DFT results

- bare amorphous HfO2, bis(ethylcyclopentadienyl)ruthenium adsorbed on a full inhibitor layer of aniline (bound by aniline → C6H6N* + H*; 1.7 per nm²), 1.19 nm² cell, gas at 10 Pa: transition-state theory on rev-vdW-DF2//r²SCAN+rVV10 (remark: not checked against measurements; crowded by its periodic images; one patch of a glass that a learned potential made; with estimated vibrations) log10 of the equilibrium fractional coverage by the intact molecule, ignoring reactions (250 °C) -7.2
- clean TiN(100), Mo(CO)6 adsorbed on a full inhibitor layer of butanethiol (bound by BuSH → C4H9S* + ½ H2; 5.6 per nm²), 1.78 nm² cell, gas at 10 Pa: transition-state theory on r²SCAN+rVV10 (remark: not checked against measurements; its electronic state is in doubt; the reference layer relaxed to a lower form; with estimated vibrations) log10 of the equilibrium fractional coverage by the intact molecule, ignoring reactions (250 °C) -10.3
- a-SiO₂ slab with 4.1 surface OH per nm², (cyclopentadienyl)tris(dimethylamido)hafnium adsorbed on a full inhibitor layer of CF3COOH (bound by CF3COOH + OH* → C2O2F3* + H2O; 3.4 per nm²), less one molecule per cell,, 1.45 nm² cell, gas at 10 Pa: transition-state theory on r²SCAN+rVV10 (remark: not checked against measurements; one patch of a glass that a learned potential made; the slab has a lower form; with estimated vibrations) log10 of the equilibrium fractional coverage by the intact molecule, ignoring reactions (250 °C) -8.4
- clean W(110), (cyclopentadienyl)trimethoxohafnium adsorbed on a full inhibitor layer of butanethiol (bound by BuSH → C4H9S* + ½ H2; 6.1 per nm²), less one molecule per cell,, 1.48 nm² cell, gas at 10 Pa: transition-state theory on optB88-vdW//r²SCAN+rVV10 (remark: not checked against measurements; the reference layer relaxed to a lower form; with estimated vibrations) log10 of the equilibrium fractional coverage by the intact molecule, ignoring reactions (250 °C) -6.1